DFT results

[optB88-vdW//rev-vdW-DF2] *MoF₆ → *MoF₅ + *F on Mo(110) predosed with fluorine to 7.1 atoms nm⁻², A = 1.12 nm² (remark: this method puts whole depositions too far uphill; the layer rearranges into a higher form than its reference, and a lower one may exist; an adsorbed state may be short-lived; it may split as it lands): ΔE_rxn (species adsorbed separately) = -1.47 eV
[HSE06 on r2SCAN geometries] amorphous In-Zn oxide (In:Zn = 2:1), O atom (neighbours Zn at 1.96 Å (which has 4 O), In at 2.08 Å (5 O), In at 2.11 Å (5 O); 2.92 Å from the defect) at an O vacancy (charge +1; the missing O was bonded to 3 In; nearest metals In at 1.5 Å, In at 1.9 Å, In at 3.4 Å, Zn at 3.5 Å and In at 3.5 Å) (remark: a learned potential made the glass; it may ionize in a larger cell; this form is never the stable one in HSE06): local s spin magnetization inside the PAW sphere = 0.003 electrons, atomic p spin population (PAW sphere) = 0.032 electrons
[hybrid DFT (HSE06)] an O vacancy near the interface of amorphous SiO2 on amorphous InGaZnO4, 5.9 Å into the amorphous SiO2 from interface 2, total charge 0, reaction: Si-Si + H2O → Si-OH + H-Si (remark: one path at one site in one model; not checked against measurements): forward activation energy = 1.96 eV, reverse barrier = 1.82 eV, ΔE_rxn = 0.14 eV
[TASK on r2SCAN geometries] Sb-substituted 3C-SiC (F-43m) at a doping level of 3.0×10²¹ atoms/cm³ (6.25% of Si lattice positions), regularly spaced neutral dopants, constrained to the pristine r2SCAN cell, no SO coupling (remark: not checked against measurements): ΔE_V on doping (host-core aligned) = -0.123 eV, spectral weight retained by the valence band edge = 97 %, projection of the VBM state onto Sb = 3.1 %, ΔE_C on doping (host-core aligned) = -0.211 eV, retained spectral weight at the conduction band minimum (CBM) = 98 %, Sb-projected weight of the conduction-band edge = 14 %
[r2SCAN+rVV10] magnesium-doped ZrO₂ in the polar Pca2_1 phase, Mg on 9.38% of cation sites with compensating V_O on 4.69% of O sites, 0 GPa, Zr₂₉Mg₃O₆₁ quasirandom supercell, single configuration (remark: not checked against measurements; a more distorted form of the stress-free polar phase is lower): ε_∞ (mean) = 4.83
[CCSD(T)//ωB97X-D3(BJ)] gas-phase dissociation CH2OMe → OCH3 + CH2, parent molecule: methoxymethyl radical (remark: not checked against measurements): energy required to break the bond at T = 0 K = 4.14 eV
[r2SCAN+rVV10] monoclinic (P21/c) HfO2 with Ti on 6.25% of the cation sites, clamped to the polar phase's (111) plane at +1% biaxial strain, in its own lowest orientation, one quasi-random Hf30Ti2O64 cell (remark: the monoclinic phase is strongly distorted): mean q_B(Ti) = 2.36 e, mean q_B(Hf) = 2.73 e, mean q_B(O) = -1.36 e
[rev-vdW-DF2] CF₃C(O)O adsorbed on the Rh(111) surface: sum of net atomic Bader charges over the adsorbate = -0.58 e, work function change upon adsorption at one adsorbate per 1.01 nm² = 0.37 eV, upper end of the adsorbate's harmonic vibrational spectrum = 1537 cm^-1
[r2SCAN+rVV10 with HSE06 band edges] greenockite (CdS), W-on-Cd substitution (W_Cd) (remark: a charge may not be stable; a further charge may be stable): highest stable charge state = 3 e
[PBE0-D3(BJ)//ωB97X-D3(BJ)] gaseous MoCp(OH)2, name: (cyclopentadienyl)dihydroxomolybdenum (remark: not checked against measurements): negative-ion vertical detachment energy = 0.91 eV
[r2SCAN with a full core hole] amorphous In-Ga-Zn oxide (In:Ga:Zn = 1:2:1), O atom (neighbours In at 2.07 Å (which has 6 O), In at 2.09 Å (6 O), In at 2.12 Å (5 O)), defect-free, quenched sample 1, 1 eV broadening, energy scale calibrated to ZnO's measured peak (remark: not checked against measurements; a learned potential made the glass): O K-edge absorption cross section at the 1st of 3 peaks = 1.03 Mb, O K-edge XANES peak height (absolute cross section, 2nd of 3 peaks) = 0.84 Mb, peak absorption cross section σ_peak at the oxygen K edge (3rd peak out of 3) = 0.45 Mb
[ωB97M-V/C-PCM//B3LYP-D4] aqueous cleavage of the Si-O bond of Si(OH)2-O in the ring Si(OH)2O(Si(OH)2O) (a cluster model of strained SiO2) by HF, extra explicit waters: 3, etchant: 1 M, mechanism: associative (remark: this method missed its lab check): maximum Gibbs energy rise from the reactants or any minimum to a later transition state at 25 °C = 30.8 kJ mol⁻¹, log10 of the per-bond transition state theory rate in s⁻¹ at 25 °C in 1 M etchant = 7.4
[RPBE//rev-vdW-DF2] tungsten (110) surface with adsorbed SiCl, A = 1.14 nm²: adlayer energy of formation normalized per adsorbate, 0.9 adsorbates per nm², reference gases SiH₄, HCl and H₂ = -2.18 eV, adlayer energy of formation normalized per adsorbate, 3.5 adsorbates per nm², reference gases SiH₄, HCl and H₂ = -2.20 eV, adlayer energy of formation normalized per adsorbate, 5.3 adsorbates per nm², reference gases SiH₄, HCl and H₂ = -2.07 eV, adlayer energy of formation normalized per adsorbate, 7.0 adsorbates per nm², reference gases SiH₄, HCl and H₂ = -1.96 eV, adlayer energy of formation normalized per adsorbate, 8.8 adsorbates per nm², reference gases SiH₄, HCl and H₂ = -1.69 eV, adlayer energy of formation normalized per adsorbate, 10.5 adsorbates per nm², reference gases SiH₄, HCl and H₂ = -1.46 eV
[rev-vdW-DF2] the reaction Si2Cl6* → SiCl2SiCl3* + Cl* on Si-terminated C54-TiSi2(111) (remark: not checked against measurements): ΔE_rxn (species adsorbed separately) = -0.95 eV
[ωB97M-V//ωB97X-D3(BJ)] CHBrI₂⁺(g) dissociating from its rearranged geometry to CBrI₂(g) and H⁺(g) (remark: not checked against measurements): reaction energy for dissociation at 0 K = 8.22 eV
[transition-state theory on optB88-vdW//r2SCAN+rVV10] a-Al₂O₃ slab with 7.2 surface OH per nm², reaction [C8H17S]* + MoCl5 → Cl* + [C8H17S]MoCl4 at a full inhibitor layer of 1-octanethiol (bound by OctSH + OH* → C8H17S* + H2O; 4.5 per nm²), 1.11 nm² surface unit cell, gas-phase pressure of 10 Pa (remark: not checked against measurements; from a constrained structure, not a true saddle; one patch of a glass that a learned potential made; the slab has a lower form; the top may be a constrained point on the way into the layer; with estimated vibrations): Arrhenius activation energy of the reaction from the adsorbed state at 400 °C = 0.80 eV, log k (base 10, k in s⁻¹) for the surface reaction from the adsorbed state at 400 °C = 6.2, log10 of the reverse rate constant in s⁻¹ at 400 °C = 5.2, log10 γ (γ = reaction probability per collision) at 400 °C = -6.4